DFT results

compound  space group  functional  result
TiVW  Imma  DFT (r2SCAN)  Ti 3d orbital occupancy per atom 2.8; occupied Ti 3d band center relative to the Fermi level -0.93 eV; V 3d orbital occupancy per atom 4.0; occupied V 3d band center relative to the Fermi level -1.24 eV; W 5d orbital occupancy per atom 5.2; occupied W 5d band center relative to the Fermi level -1.98 eV
CuHg₂BS₄  I-4  hybrid DFT (HSE06)  computed direct gap Eg^dir 1.25 eV; computed SOC-corrected band gap 1.26 eV; computed min. direct gap (incl. SOC) 1.26 eV
Sr-Ag-Zn compound Sr₂Ag₂Zn₃  C2/m  DFT (r2SCAN)  stiffness coefficient c46 4.2 GPa
NaGe2VO6  C2/c  r2SCAN+U  O 2p orbital occupancy per atom 5.1; oxygen 2p band centre (filled states only, valence band top at zero) -4.10 eV